the product complex of the gas-phase protolysis MnCp2 + HCOOH → Mn(HCOO)Cp + CpH (sextet) was studied in ωB97X-D3(BJ), where its Hirshfeld partial charge summed over the first reactant's atoms equals 0.29 e and its N_α − N_β on the first reactant fragment equals 4.86.